Formula & System & Theory & d(H–C) at the TS (bond formed) [Å] & d(Ga–O) at the TS (bond formed) [Å] & R(O-H) in the transition-state geometry, bond broken [Å] & R(Ga-C) in the transition-state geometry, bond broken [Å] & Lower limit of the transition-state imaginary frequency [cm^-1] \\
\hline
α-cristobalite SiO$_{2}$(101) surface with a single-silanol density of 4.9 nm⁻² & reaction O-H* + GaMe3 → O-GaMe2* + CH4 (first ligand exchange), 1.63 nm² cell & r²SCAN+rVV10 & 1.47 & 2.15 & 1.19 & 2.14 & 1093 \\